{"formula": "monoclinic copper zinc chloride (CuZn2Cl6)", "sg": "C2/c", "xc": "r²SCAN+U+rVV10", "electrons per atom (filled shells, Cu 3d)": 9.3, "band centre from the valence band top (filled shells, Cu 3d) [eV]": -3.36, "electrons per atom (filled shells, Zn 3d)": 10, "band centre from the valence band top (filled shells, Zn 3d) [eV]": -5.16, "electrons per atom (filled shells, Cl 3p)": 5.6, "band centre from the valence band top (filled shells, Cl 3p) [eV]": -1.79}
{"formula": "orthorhombic AgS2SeSrY", "sg": "Cmcm", "xc": "r²SCAN", "nearest neighbours (Ag–S) [Å]": 2.49, "nearest neighbours (Ag–Se) [Å]": 2.62, "nearest neighbours (Y–S) [Å]": 2.79, "nearest neighbours (Sr–Se) [Å]": 3.06}
{"formula": "tetragonal Fe2RhPt4Cu intermetallic", "sg": "P4mm", "xc": "r²SCAN", "volume [Å³ per atom]": 14.0}
{"formula": "tetragonal B2Cu2O6Sr", "sg": "I4/mcm", "xc": "r²SCAN", "electron mass (in the ab plane) [m_e]": 1.6, "electron mass (along c) [m_e]": 18}